Calculated properties

1. AlCu (space group C2/m, monoclinic), (100) surface plane, d_slab = 11.3 Å: DFT (LDA) (remark: doubtful) mean density of states in a window of roughly ±0.2 eV centred on E_F 0.358 states/eV per atom
2. Sn₂SSe₂Te (space group Pm, monoclinic): rev-vdW-DF2 mean density of states in a window of roughly ±0.2 eV centred on E_F 0.163 states/eV per atom
3. TaGeSi (space group Fdd2), (010) surface, 6.5 Å film: DFT-PBE mean density of states in a window of roughly ±0.2 eV centred on E_F 0.692 states/eV per atom
4. La₃Ga (space group Pm-3m, cubic): PW91 mean density of states in a window of roughly ±0.2 eV centred on E_F 1.366 states/eV per atom, average electron speed at the Fermi level 3.051 10⁵ m/s
5. ZrSnSe₂S₂ (space group P2/m, monoclinic), free-standing 2D crystal, N = 2 layers: PBE+D3(BJ) mean density of states in a window of roughly ±0.2 eV centred on E_F 0.172 states/eV per atom
6. LaNi₂SnSi (space group I4mm, tetragonal), (100) surface plane, d_slab = 8.5 Å: DFT (r2SCAN) mean density of states in a window of roughly ±0.2 eV centred on E_F 0.584 states/eV per atom
7. SiSn (space group Ama2, orthorhombic): DFT-PBEsol mean density of states in a window of roughly ±0.2 eV centred on E_F 0.103 states/eV per atom
8. Ru3Ga (space group P63/mmc), (0001) surface, 8.7 Å film: DFT-PBE mean density of states in a window of roughly ±0.2 eV centred on E_F 1.360 states/eV per atom, spin polarization ratio near the Fermi energy 4.31 %, largest local magnetic moment (spin contribution) 0.334 μB
9. Ge₅Si₃C₂ (space group R3m, rhombohedral), (11-20) surface plane, d_slab = 7.2 Å: DFT-PBEsol mean density of states in a window of roughly ±0.2 eV centred on E_F 0.298 states/eV per atom
10. SrCdAlSi₂ (space group P3m1, trigonal), (11-20) surface plane, d_slab = 6.5 Å: DFT-PBE mean density of states in a window of roughly ±0.2 eV centred on E_F 0.416 states/eV per atom
11. 1T-TaS₂ (space group P-3m1, trigonal): PBE+D3(BJ) mean density of states in a window of roughly ±0.2 eV centred on E_F 0.465 states/eV per atom, average electron speed at the Fermi level 5.599 10⁵ m/s
12. BaFe₂S₃ (space group Cmcm, orthorhombic), (110) surface plane, d_slab = 13.2 Å: DFT (LDA) (remark: doubtful) mean density of states in a window of roughly ±0.2 eV centred on E_F 0.671 states/eV per atom